Relaxed structures from a DFT study of CHCHCHCHCCC adsorbed on Mo(110) precovered with 10.7 O per nm²

They can include metastable forms and reference structures, such as a clean host or a free molecule. Learned potentials proposed many of the starting structures, and made any amorphous part.

A slab (C7H4Mo64O12), relaxed in rev-vdW-DF2 with the first 32 atoms held:
87
Lattice="10.9074 0 0 -3.6358 10.2836 0 0 0 25" pbc="T T F"
Mo 0 0 6
Mo 2.727 0 6
Mo 5.454 0 6
Mo 8.181 0 6
Mo -0.909 2.571 6
Mo 1.818 2.571 6
Mo 4.545 2.571 6
Mo 7.272 2.571 6
Mo -1.818 5.142 6
Mo 0.909 5.142 6
Mo 3.636 5.142 6
Mo 6.363 5.142 6
Mo -2.727 7.713 6
Mo 0 7.713 6
Mo 2.727 7.713 6
Mo 5.454 7.713 6
Mo 0.909 1.285 8.226
Mo 3.636 1.285 8.226
Mo 6.363 1.285 8.226
Mo 9.089 1.285 8.226
Mo 0 3.856 8.226
Mo 2.727 3.856 8.226
Mo 5.454 3.856 8.226
Mo 8.181 3.856 8.226
Mo -0.909 6.427 8.226
Mo 1.818 6.427 8.226
Mo 4.545 6.427 8.226
Mo 7.272 6.427 8.226
Mo -1.818 8.998 8.226
Mo 0.909 8.998 8.226
Mo 3.636 8.998 8.226
Mo 6.363 8.998 8.226
Mo -0.835 2.568 10.432
Mo 1.898 2.586 10.43
Mo 4.622 2.586 10.43
Mo 7.352 2.566 10.445
Mo -0.868 10.26 10.443
Mo 4.595 10.261 10.447
Mo -1.808 5.134 10.45
Mo 0.92 5.133 10.454
Mo 6.367 5.146 10.459
Mo 3.634 5.164 10.506
Mo -0.028 7.7 10.473
Mo 2.679 7.71 10.508
Mo 5.402 7.726 10.52
Mo 8.144 7.725 10.51
Mo 1.886 10.25 10.455
Mo -3.587 10.253 10.481
Mo 1.278 1.299 12.601
Mo 4.031 1.311 12.582
Mo 6.772 1.277 12.622
Mo 9.484 1.311 12.635
Mo 0.153 3.776 12.688
Mo 2.894 3.8 12.734
Mo 5.623 3.785 12.71
Mo 8.343 3.792 12.698
Mo -0.975 6.324 12.732
Mo 7.224 6.313 12.669
Mo 0.453 8.986 12.738
Mo 1.724 6.328 12.824
Mo 4.463 6.317 12.8
Mo 5.907 8.98 12.841
Mo 3.229 8.89 12.864
Mo -2.271 8.956 12.991
O 5.39 0.121 13.64
O 8.193 0.005 13.718
O -0.035 0.133 13.737
O 2.669 0.16 13.683
O 1.502 2.84 13.885
O 4.249 2.831 13.899
O 6.962 2.838 13.886
O 9.68 2.865 13.903
O 0.281 5.32 13.938
O 5.907 5.392 13.883
O 8.521 5.402 13.906
O 7.177 7.919 13.925
C -0.94 7.911 14.181
C 3.002 5.47 14.295
C 1.623 7.792 14.461
H 2.848 4.454 14.74
C 0.285 7.888 14.656
C 2.779 8.392 15.037
C 3.924 6.191 15.089
C 3.96 7.604 15.162
H 4.825 8.066 15.648
H 2.709 9.326 15.601
H 4.652 5.641 15.691

A slab (C7H4Mo64O12), relaxed in rev-vdW-DF2 with the first 32 atoms held:
87
Lattice="10.9074 0 0 -3.6358 10.2836 0 0 0 25" pbc="T T F"
Mo 0 0 6
Mo 2.727 0 6
Mo 5.454 0 6
Mo 8.181 0 6
Mo -0.909 2.571 6
Mo 1.818 2.571 6
Mo 4.545 2.571 6
Mo 7.272 2.571 6
Mo -1.818 5.142 6
Mo 0.909 5.142 6
Mo 3.636 5.142 6
Mo 6.363 5.142 6
Mo -2.727 7.713 6
Mo 0 7.713 6
Mo 2.727 7.713 6
Mo 5.454 7.713 6
Mo 0.909 1.285 8.226
Mo 3.636 1.285 8.226
Mo 6.363 1.285 8.226
Mo 9.089 1.285 8.226
Mo 0 3.856 8.226
Mo 2.727 3.856 8.226
Mo 5.454 3.856 8.226
Mo 8.181 3.856 8.226
Mo -0.909 6.427 8.226
Mo 1.818 6.427 8.226
Mo 4.545 6.427 8.226
Mo 7.272 6.427 8.226
Mo -1.818 8.998 8.226
Mo 0.909 8.998 8.226
Mo 3.636 8.998 8.226
Mo 6.363 8.998 8.226
Mo -0.882 2.556 10.45
Mo 1.877 10.266 10.448
Mo 4.563 10.265 10.448
Mo 1.84 2.555 10.47
Mo 4.566 2.552 10.455
Mo 7.295 2.563 10.467
Mo -1.808 5.125 10.459
Mo 0.934 5.125 10.465
Mo 3.637 5.142 10.492
Mo 6.375 5.131 10.462
Mo -2.703 7.706 10.455
Mo 0.032 7.686 10.478
Mo 2.765 7.69 10.496
Mo 5.467 7.697 10.462
Mo -0.87 10.247 10.494
Mo -3.608 10.258 10.475
Mo 6.461 8.986 12.623
Mo 1.014 1.215 12.712
Mo 3.747 1.216 12.695
Mo 6.488 1.201 12.686
Mo 9.196 1.254 12.681
Mo 0.068 3.753 12.691
Mo 2.814 3.77 12.692
Mo 5.523 3.764 12.709
Mo 8.269 3.795 12.697
Mo -0.847 6.322 12.687
Mo 7.326 6.402 12.688
Mo 1.042 8.955 12.67
Mo 4.592 6.306 12.765
Mo 1.883 6.362 12.847
Mo -1.729 8.918 12.827
Mo 3.806 8.887 12.836
O 6.032 5.387 13.839
O 2.333 0.328 13.913
O 5.055 0.31 13.874
O 10.491 0.292 13.867
O 7.84 0.353 13.892
O 1.404 2.845 13.876
O 4.121 2.823 13.885
O 6.843 2.842 13.869
O 9.575 2.865 13.897
O 0.408 5.335 13.899
O 8.632 5.448 13.868
O 7.657 8.05 13.894
C -0.46 8.007 14.097
C 3.114 5.517 14.359
C 2.056 7.919 14.433
C 0.728 7.974 14.646
H 2.896 4.521 14.803
C 4.378 7.58 15.036
C 3.244 8.449 14.991
C 4.136 6.163 15.07
H 5.3 7.943 15.498
H 3.224 9.367 15.583
H 4.801 5.568 15.703

A slab (C7H4Mo64O12), relaxed in rev-vdW-DF2 with the first 32 atoms held:
87
Lattice="10.9074 0 0 -3.6358 10.2836 0 0 0 25" pbc="T T F"
Mo 0 0 6
Mo 2.727 0 6
Mo 5.454 0 6
Mo 8.181 0 6
Mo -0.909 2.571 6
Mo 1.818 2.571 6
Mo 4.545 2.571 6
Mo 7.272 2.571 6
Mo -1.818 5.142 6
Mo 0.909 5.142 6
Mo 3.636 5.142 6
Mo 6.363 5.142 6
Mo -2.727 7.713 6
Mo 0 7.713 6
Mo 2.727 7.713 6
Mo 5.454 7.713 6
Mo 0.909 1.285 8.226
Mo 3.636 1.285 8.226
Mo 6.363 1.285 8.226
Mo 9.089 1.285 8.226
Mo 0 3.856 8.226
Mo 2.727 3.856 8.226
Mo 5.454 3.856 8.226
Mo 8.181 3.856 8.226
Mo -0.909 6.427 8.226
Mo 1.818 6.427 8.226
Mo 4.545 6.427 8.226
Mo 7.272 6.427 8.226
Mo -1.818 8.998 8.226
Mo 0.909 8.998 8.226
Mo 3.636 8.998 8.226
Mo 6.363 8.998 8.226
Mo 4.569 2.526 10.431
Mo 1.822 2.59 10.443
Mo 6.415 5.126 10.445
Mo 2.732 7.623 10.414
Mo 0.021 7.698 10.445
Mo -2.712 7.765 10.448
Mo 1.849 10.228 10.439
Mo 2.739 0.024 10.46
Mo 10.882 0.035 10.476
Mo 7.316 2.531 10.46
Mo 9.975 2.586 10.511
Mo 0.932 5.127 10.47
Mo 3.694 5.073 10.477
Mo -1.826 5.162 10.521
Mo 5.463 7.691 10.461
Mo 4.551 10.243 10.478
Mo 5.545 3.532 12.639
Mo 6.385 0.941 12.691
Mo 3.696 1.16 12.65
Mo 0.959 1.356 12.683
Mo 0.12 3.928 12.692
Mo 4.769 6.199 12.695
Mo 1.958 6.262 12.748
Mo -0.766 6.497 12.717
Mo 7.422 6.78 12.701
Mo 3.592 8.606 12.658
Mo 0.953 8.865 12.673
Mo -1.73 9.067 12.684
Mo 2.868 3.706 12.759
Mo 6.273 9.299 12.797
Mo 9.003 1.665 12.977
Mo 8.16 4.277 12.97
O 6.386 5.185 13.605
O 7.216 2.59 13.658
C 4.431 10.234 13.793
O 4.943 0.202 13.898
O 2.264 0.417 13.879
O 10.474 0.706 13.928
O 1.364 2.953 13.906
O 0.492 5.534 13.943
O 2.144 7.917 13.93
O -0.471 8.118 13.916
O 7.67 8.366 13.9
O 9.57 3.324 13.991
O 8.722 5.896 13.998
C 4.398 3.191 14.413
C 4.598 7.78 14.455
C 4.835 9.11 14.461
C 3.482 5.558 14.629
H 2.5 5.995 14.9
H 4.45 2.234 14.958
C 3.541 4.133 14.988
C 4.557 6.503 14.993
H 5.354 6.157 15.66
H 2.834 3.809 15.763

A slab (C7H4Mo64O12), relaxed in rev-vdW-DF2 with the first 32 atoms held:
87
Lattice="10.9074 0 0 -3.6358 10.2836 0 0 0 25" pbc="T T F"
Mo 0 0 6
Mo 2.727 0 6
Mo 5.454 0 6
Mo 8.181 0 6
Mo -0.909 2.571 6
Mo 1.818 2.571 6
Mo 4.545 2.571 6
Mo 7.272 2.571 6
Mo -1.818 5.142 6
Mo 0.909 5.142 6
Mo 3.636 5.142 6
Mo 6.363 5.142 6
Mo -2.727 7.713 6
Mo 0 7.713 6
Mo 2.727 7.713 6
Mo 5.454 7.713 6
Mo 0.909 1.285 8.226
Mo 3.636 1.285 8.226
Mo 6.363 1.285 8.226
Mo 9.089 1.285 8.226
Mo 0 3.856 8.226
Mo 2.727 3.856 8.226
Mo 5.454 3.856 8.226
Mo 8.181 3.856 8.226
Mo -0.909 6.427 8.226
Mo 1.818 6.427 8.226
Mo 4.545 6.427 8.226
Mo 7.272 6.427 8.226
Mo -1.818 8.998 8.226
Mo 0.909 8.998 8.226
Mo 3.636 8.998 8.226
Mo 6.363 8.998 8.226
Mo 1.846 2.59 10.447
Mo 4.586 2.563 10.446
Mo -1.798 5.131 10.45
Mo 2.743 0.007 10.474
Mo -0.871 2.549 10.471
Mo 7.315 2.542 10.469
Mo 0.92 5.134 10.47
Mo 3.653 5.128 10.479
Mo 6.394 5.127 10.468
Mo -2.717 7.731 10.462
Mo -0.009 7.711 10.463
Mo 2.745 7.672 10.48
Mo 5.452 7.662 10.45
Mo -3.594 10.246 10.502
Mo 4.6 10.228 10.483
Mo 1.826 10.263 10.451
Mo -0.838 6.507 12.624
Mo 6.493 1.141 12.678
Mo 9.277 1.136 12.697
Mo 3.78 1.291 12.707
Mo 1.151 1.476 12.687
Mo 5.536 3.734 12.726
Mo 8.236 3.736 12.681
Mo 0.002 3.904 12.739
Mo 2.84 3.855 12.716
Mo 7.361 6.247 12.686
Mo 1.87 6.384 12.727
Mo 3.663 8.861 12.728
Mo 0.96 8.977 12.67
Mo 4.634 6.227 12.793
Mo 6.283 8.58 12.766
Mo -1.982 9.128 12.914
C 10.783 0.085 13.708
O 7.832 0.221 13.85
O -0.512 8.127 13.814
O 5.063 0.304 13.876
O 2.414 0.505 13.938
O 6.84 2.697 13.854
O 9.55 2.824 13.857
O 4.128 2.9 13.937
O 1.376 3.044 13.928
O 0.371 5.556 13.881
O 2.22 8.019 13.893
O 3.147 5.475 13.959
O 4.844 7.892 14.003
C 6.107 5.309 14.224
C 7.659 8.063 14.614
C 7.39 9.379 14.575
C 7.514 5.128 14.66
H 7.765 4.068 14.836
H 5.463 5.795 14.984
C 8.106 5.93 15.732
C 8.096 7.278 15.735
H 8.564 5.393 16.567
H -2.428 7.838 16.591

A slab (C7H4Mo64O12), relaxed in rev-vdW-DF2 with the first 32 atoms held:
87
Lattice="10.9074 0 0 -3.6358 10.2836 0 0 0 25" pbc="T T F"
Mo 0 0 6
Mo 2.727 0 6
Mo 5.454 0 6
Mo 8.181 0 6
Mo -0.909 2.571 6
Mo 1.818 2.571 6
Mo 4.545 2.571 6
Mo 7.272 2.571 6
Mo -1.818 5.142 6
Mo 0.909 5.142 6
Mo 3.636 5.142 6
Mo 6.363 5.142 6
Mo -2.727 7.713 6
Mo 0 7.713 6
Mo 2.727 7.713 6
Mo 5.454 7.713 6
Mo 0.909 1.285 8.226
Mo 3.636 1.285 8.226
Mo 6.363 1.285 8.226
Mo 9.089 1.285 8.226
Mo 0 3.856 8.226
Mo 2.727 3.856 8.226
Mo 5.454 3.856 8.226
Mo 8.181 3.856 8.226
Mo -0.909 6.427 8.226
Mo 1.818 6.427 8.226
Mo 4.545 6.427 8.226
Mo 7.272 6.427 8.226
Mo -1.818 8.998 8.226
Mo 0.909 8.998 8.226
Mo 3.636 8.998 8.226
Mo 6.363 8.998 8.226
Mo 2.721 0.08 10.416
Mo 7.286 2.491 10.436
Mo 1.837 2.621 10.427
Mo -3.607 10.247 10.445
Mo -0.867 2.539 10.487
Mo 4.561 2.574 10.463
Mo -1.758 5.115 10.5
Mo 3.647 5.141 10.456
Mo 6.393 5.073 10.452
Mo 0.895 5.178 10.535
Mo 5.479 7.645 10.454
Mo -2.699 7.67 10.461
Mo -0.015 7.749 10.488
Mo 2.732 7.706 10.463
Mo 4.578 10.205 10.463
Mo 1.803 10.27 10.486
Mo 8.284 3.448 12.621
Mo -1.865 9.358 12.594
Mo 9.223 0.871 12.7
Mo 6.475 1.159 12.704
Mo 0.837 1.837 12.698
Mo 5.549 3.707 12.729
Mo 2.84 3.937 12.697
Mo 7.404 6.016 12.651
Mo 4.653 6.278 12.717
Mo 1.904 6.528 12.714
Mo 6.433 8.596 12.694
Mo 3.744 8.858 12.728
Mo 0.978 9.09 12.696
Mo 3.654 1.322 12.806
Mo -0.953 6.8 12.864
Mo -0.114 4.284 13
C 0.031 0.048 13.69
O 9.852 2.579 13.701
O 8.986 5.075 13.723
O 7.77 0.192 13.919
O 5.081 0.403 13.905
O 6.877 2.751 13.915
O 4.096 2.969 13.944
O 1.352 3.352 13.944
O 5.987 5.32 13.917
O 3.191 5.557 13.918
C -2.523 7.805 13.949
O 5.036 7.895 13.949
O 2.25 8.154 13.918
O 0.477 5.912 13.992
H 7.326 7.434 14.227
C 1.178 0.334 14.324
C 2.544 0.176 14.431
C -1.702 7.526 15.089
C -0.406 9.662 15.442
H -1.954 6.62 15.655
C -0.702 8.349 15.706
H 0.431 10.121 15.972
H -0.111 7.853 16.481

A slab (Mo64O12), relaxed in rev-vdW-DF2 with the first 32 atoms held:
76
Lattice="10.9074 0 0 -3.6358 10.2836 0 0 0 25" pbc="T T F"
Mo 0 0 6
Mo 2.727 0 6
Mo 5.454 0 6
Mo 8.181 0 6
Mo -0.909 2.571 6
Mo 1.818 2.571 6
Mo 4.545 2.571 6
Mo 7.272 2.571 6
Mo -1.818 5.142 6
Mo 0.909 5.142 6
Mo 3.636 5.142 6
Mo 6.363 5.142 6
Mo -2.727 7.713 6
Mo 0 7.713 6
Mo 2.727 7.713 6
Mo 5.454 7.713 6
Mo 0.909 1.285 8.226
Mo 3.636 1.285 8.226
Mo 6.363 1.285 8.226
Mo 9.089 1.285 8.226
Mo 0 3.856 8.226
Mo 2.727 3.856 8.226
Mo 5.454 3.856 8.226
Mo 8.181 3.856 8.226
Mo -0.909 6.427 8.226
Mo 1.818 6.427 8.226
Mo 4.545 6.427 8.226
Mo 7.272 6.427 8.226
Mo -1.818 8.998 8.226
Mo 0.909 8.998 8.226
Mo 3.636 8.998 8.226
Mo 6.363 8.998 8.226
Mo 0.036 7.685 10.446
Mo 2.753 7.697 10.41
Mo -0.896 2.56 10.483
Mo 1.838 2.56 10.482
Mo 4.572 2.554 10.476
Mo 7.281 2.566 10.489
Mo -1.803 5.135 10.49
Mo 0.937 5.136 10.463
Mo 3.661 5.133 10.469
Mo 6.389 5.123 10.46
Mo -2.703 7.691 10.465
Mo 5.467 7.687 10.457
Mo -0.873 10.249 10.481
Mo -3.615 10.261 10.489
Mo 1.841 10.253 10.488
Mo 4.555 10.264 10.474
Mo 4.524 6.431 12.584
Mo 1.079 8.899 12.642
Mo 6.483 9.002 12.649
Mo 1.04 1.198 12.727
Mo 3.756 1.208 12.732
Mo 6.495 1.273 12.732
Mo 9.204 1.272 12.737
Mo 2.746 3.722 12.656
Mo 0.041 3.755 12.724
Mo 8.22 3.81 12.739
Mo -0.862 6.329 12.659
Mo 1.841 6.378 12.669
Mo 7.271 6.437 12.74
Mo -1.626 8.876 12.726
Mo 3.81 8.973 12.665
Mo 5.441 3.847 12.754
O 5.098 0.171 13.843
O 2.378 0.224 13.889
O 7.81 0.245 13.889
O 10.518 0.294 13.885
O 1.373 2.846 13.9
O 4.053 2.878 13.902
O 6.784 2.908 13.919
O 9.54 2.883 13.942
O 0.518 5.461 13.86
O 8.635 5.504 13.872
O 5.778 5.559 13.862
O 7.795 8.076 13.862
